Simulation summary

- FeB-type titanium monosilicide (Pnma): PBEsol distance from Ti to its farthest first-shell neighbor 2.741 Å
- monoclinic Ti3SiSe8 (C2/m), under biaxial strain of -0.8% in the (100) plane: PBEsol distance from Ti to its farthest first-shell neighbor 2.563 Å, strain along the (100) plane normal 0.754 %
- Zr4TiN5 (C2/m), +3% biaxial strain in the (001) plane: PBE distance from Ti to its farthest first-shell neighbor 2.287 Å, strain along the (001) plane normal -1.778 %
- TiNbN2 (P2/m), +0.8% biaxial strain in the (001) plane: LDA distance from Ti to its farthest first-shell neighbor 2.156 Å, strain along the (001) plane normal -0.759 %